First-principles data

DFT (r2SCAN) run on Sc6MoO12 (R-3) finished: ratio of bulk to shear moduli (K/G) = 2.24, compressional wave velocity = 8.14 km s⁻¹, transverse sound velocity = 4.30 km s⁻¹, mean sound speed = 4.81 km s⁻¹, Debye characteristic temperature = 638 K, lower limit of lattice thermal conductivity = 1.9 W/m-K
r2SCAN+U run on VMgBO4 (No. 63) finished: pressure derivative of the band gap = -3.3 meV/GPa, calculated volume deformation potential of the band gap aV = 0.69 eV, calculated slope of the minimum direct gap vs. ln(V/V0) = 0.76 eV, logarithmic derivative of the magnetic moment with respect to volume = 0.23, K = 209 GPa
DFT (r2SCAN) run on In9Ni4Sc11 (No. 65) finished: Sc–Ni nearest-neighbor distance = 2.59 Å, Ni–In nearest-neighbor distance = 2.85 Å, Sc–In nearest-neighbor distance = 2.96 Å
DFT (r2SCAN) run on Al3Ga2Ba5Ge (No. 187) finished: occupation n_5p per Ba atom = 5.9, band center ε_5p − EF of occupied Ba states = -13.99 eV, occupation n_4s per Ga atom = 1.4, band center ε_4s − EF of occupied Ga states = -5.63 eV, occupation n_4p per Ga atom = 2.9, band center ε_4p − EF of occupied Ga states = -1.75 eV
DFT (r2SCAN) run on Sn3O4 (Pbam) finished: c-axis hole effective mass = 0.57 mₑ, hole mass along the b-axis = 1.0 mₑ, hole effective mass along a = 1.5 mₑ
DFT (r2SCAN) run on Ti3Bi4O12 (No. 12) finished: VB1–VB2 splitting = 0.59 eV
DFT (r2SCAN) run on PtPd3Y2Ge4 (No. 115) finished: N(EF) = 0.50 per eV per atom
r2SCAN+U run on FeRb2O4 (No. 62) finished: mean Bader effective charge QB of Rb = 0.89 e, mean Bader effective charge QB of Fe = 1.86 e, mean Bader effective charge QB of O = -0.91 e
r2SCAN+rVV10 run on AuLaS (No. 166) finished: N(EF) = 0.33 per eV per atom
DFT (r2SCAN) run on AuRh2CoLa6 (No. 146) (remark: metallic, and in good metals electrons carry most of the heat) finished: ratio of bulk to shear moduli (K/G) = 2.88, compressional wave velocity = 2.53 km s⁻¹, transverse sound velocity = 1.23 km s⁻¹, mean sound speed = 1.39 km s⁻¹, Debye characteristic temperature = 133 K, lower limit of lattice thermal conductivity = 0.29 W/m-K
r2SCAN+U run on Cr4CuO12 (No. 5) finished: mean Bader effective charge QB of Cu = 1.29 e, mean Bader effective charge QB of Cr = 2.18 e, mean Bader effective charge QB of O = -0.83 e
DFT (r2SCAN) run on Al3Ag2Y2 (No. 12) finished: Bader volume averaged over Y sites = 16.9 Å3, Bader volume averaged over Ag sites = 27.8 Å3, Bader volume averaged over Al sites = 18.0 Å3